According to r2SCAN+rVV10, HNiTe2 (space group Pmn21) has a density of 6.289 g/cm³, a mean nearest-neighbour (NN) spacing of 2.110 Å, an a-axis length of 3.780 Å, a c of 5.411 Å and a Te-site bond distance averaged over the first neighbor shell of 2.444 Å.

At the r²SCAN level, PbMn₇ (space group Fm-3m) shows a density of 7.132 g/cm³, a mean nearest-neighbour (NN) spacing of 2.899 Å, an a-axis length of 8.199 Å and a ⟨dNN⟩ (Pb site, 12-fold coordination) of 2.899 Å.

According to GGA-PBEsol, InPdAu₂Co (space group P3m1) has a density of 12.85 g/cm³, a mean nearest-neighbour (NN) spacing of 2.601 Å, an a-axis length of 4.298 Å, a c of 5.446 Å and a ⟨dNN⟩ (Pd site, 8-fold coordination) of 2.791 Å.

According to r²SCAN, CuNi₂Co₃ (space group C2/m) has a density of 9.180 g/cm³, a mean nearest-neighbour (NN) spacing of 2.443 Å, an a-axis length of 8.228 Å, a unit cell dimension b of 2.482 Å, a c of 6.974 Å and a conventional unit cell angle β of 114.7 degrees.

According to GGA-PBEsol, Cr₂TaC (space group Cmmm) has a density of 10.63 g/cm³, a mean nearest-neighbour (NN) spacing of 1.997 Å, an a-axis length of 4.341 Å, a unit cell dimension b of 7.538 Å, a c of 2.836 Å and a ⟨dNN⟩ (Cr site, 2-fold coordination) of 1.939 Å.

According to r²SCAN, TiSi₃VC₅ (space group P3m1) has a density of 3.639 g/cm³, a mean nearest-neighbour (NN) spacing of 1.905 Å, an a-axis length of 3.137 Å, a c of 13.02 Å and a ⟨dNN⟩ (V site, 4-fold coordination) of 1.944 Å.

According to r²SCAN, Ga₃AgZr₂ (space group R-3m) has a density of 7.911 g/cm³, a mean nearest-neighbour (NN) spacing of 2.787 Å, an a-axis length of 5.321 Å and a ⟨dNN⟩ (Ag site, 6-fold coordination) of 2.633 Å.

According to r2SCAN+D3(BJ), Sn6H14O5 (space group C2) (at 3 GPa) has a density of 4.547 g/cm³, a mean nearest-neighbour (NN) spacing of 1.390 Å and a Sn-site bond distance averaged over the first neighbor shell of 1.723 Å.

According to r²SCAN, In₂RhHf₆ (space group P-62m) has a density of 12.26 g/cm³, a mean nearest-neighbour (NN) spacing of 2.848 Å, an a-axis length of 8.063 Å, a c of 3.376 Å and a ⟨dNN⟩ (In site, 9-fold coordination) of 3.027 Å.

At the r²SCAN level, Ni2AuCuSn4 (space group P312) shows a density of 9.466 g/cm³, a mean nearest-neighbour (NN) spacing of 2.580 Å, an a-axis length of 7.051 Å and a c of 10.42 Å.

According to HSE06+D3, Si₂H₆Cl₅SeTa (space group Cmc2₁) has a density of 2.603 g/cm³, a mean nearest-neighbour (NN) spacing of 1.865 Å, an a-axis length of 8.423 Å, a unit cell dimension b of 13.26 Å, a c of 11.41 Å and a ⟨dNN⟩ (Si site, 3-fold coordination) of 1.474 Å.

At the HSE06 level, AuNaS₂ (space group Cmcm) shows a density of 4.519 g/cm³, a mean nearest-neighbour (NN) spacing of 2.502 Å, an a-axis length of 4.636 Å, a unit cell dimension b of 13.12 Å, a c of 6.866 Å and a ⟨dNN⟩ (Na site, 8-fold coordination) of 3.110 Å.